Sc2Hf3N4 (10-13) surface in P-3m1, terminated by HfN over ScN
functional: r²SCAN
direction-averaged surface stress (tensile positive): 2.6 N/m